Simulation summary

RPBE on r²SCAN+rVV10 geometries gives an orthorhombic (Pca2_1) Hf₀.₅Zr₀.₅O₂(001) ferroelectric capacitor with Ti-terminated TiN(111) electrodes at zero bias (8 cation planes thick, ordered alloy, rock-salt TiN strained to fit the film, abrupt single-domain model, polarization counted from cubic fluorite, with Ti in place of all the outermost cations at its top interface, polarized away from the top interface) (remark: not checked against measurements; the film became distorted at an interface; the reference film became distorted at an interface) a shift of the top interface's electron barrier from the stoichiometric interface's of 0.42 eV.
PBEsol on r²SCAN+rVV10 geometries gives the W/o-Hf₀.₅Zr₀.₅O₂/W stack in short circuit ((001)-oriented Pca2_1 film, (110)-oriented metal) (8 cation planes thick, ordered alloy, bcc W strained to fit the film, single domain, polarization counted from cubic fluorite, with Si in place of all the outermost cations at its top interface, polarized away from the top interface) (remark: not checked against measurements; an interface reacted) a shift of the top interface's electron barrier from the stoichiometric interface's of 0.09 eV.
r²SCAN+rVV10 gives the Ru/o-Hf₀.₅Zr₀.₅O₂/Ru stack in short circuit ((111)-oriented Pca2_1 film, (0001)-oriented metal) (6 cation planes thick, ordered alloy, hcp Ru strained to fit the film, abrupt single-domain model, polarization counted from cubic fluorite, with 1/4 O removed for each outermost cation at its top interface, polarized away from the top interface) (remark: not checked against measurements) a shift of the top interface's electron barrier from the stoichiometric interface's of -0.14 eV.
PBEsol on r²SCAN+rVV10 geometries gives the Mo/o-Hf₀.₅Zr₀.₅O₂/Mo stack in short circuit ((001)-oriented Pca2_1 film, (110)-oriented metal) (ordered-alloy slab of 8 cation planes, bcc Mo strained to fit the slab, abrupt single-domain approximation, all terminating cations at the upper interface exchanged for La with 1/2 O taken out there for each, upward polarization with respect to cubic fluorite) (remark: not checked against measurements) a shift of the top interface's electron barrier from the stoichiometric interface's of 0.11 eV.